1. silylated SiO$_{2}$ (α-cristobalite, (101) face) with 2.4 –OSi(CH₃)₃ and 2.4 residual OH per nm², C atom (bonded to 3 H and Al) of intact adsorbed AlMeCl2, coverage 0.61 per nm²: r2SCAN on r2SCAN+rVV10 geometries (remark: one of several forms of this termination) Bader charge of C (ground state) -0.73 e, Bader charge of C (with the core hole, counting its charge) -1.40 e, adsorbate's gain of Bader electrons with the core hole (which overstates the charge transfer) 0.09
2. bare α-Al2O3(0001), C atom (bonded to 3 H and Al, and to Al of the surface) of intact adsorbed AlMeCl2, coverage 0.73 per nm²: r2SCAN on r2SCAN+rVV10 geometries Bader charge of C (ground state) -0.81 e, Bader charge of C (with the core hole, counting its charge) -1.43 e, adsorbate's gain of Bader electrons with the core hole (which overstates the charge transfer) 0.16
3. adsorbate-free W(110), C atom (bonded to 3 H and C) of intact adsorbed EtI, coverage 0.88 per nm²: r2SCAN on r2SCAN+rVV10 geometries (remark: at best metastable, as a reacted form is lower) Bader charge of C (ground state) -0.05 e, Bader charge of C (with the core hole, counting its charge) -1.12 e, adsorbate's gain of Bader electrons with the core hole (which overstates the charge transfer) 0.55
4. hydroxylated monoclinic HfO2(-111), with 2.3 terminal OH, 2.3 bridging OH and 2.3 H2O per nm², C atom (in C5H7O2; bonded to 3 H and C; C-C 1.49 Å) of reacted acetylacetone (enol) (split into C5H7O2 (on Hf) and H (on O)), coverage 0.76 per nm²: r2SCAN on r2SCAN+rVV10 geometries (remark: other products may be lower) Bader charge of C (ground state) -0.01 e, Bader charge of C (with the core hole, counting its charge) -1.13 e, adsorbate's gain of Bader electrons with the core hole (which overstates the charge transfer) 0.11
5. adsorbate-free Ir(111), C atom (in a molecule with no bond to the surface; bonded to 3 H and Si; one of 6 alike) of intact adsorbed SiMe3(NHSiMe3), coverage 0.98 per nm²: r2SCAN on r2SCAN+rVV10 geometries (remark: at best metastable, as a reacted form is lower; the hole is probably overscreened in this small cell) Bader charge of C (with the core hole, counting its charge) -1.36 e, adsorbate's gain of Bader electrons with the core hole (which overstates the charge transfer) 0.35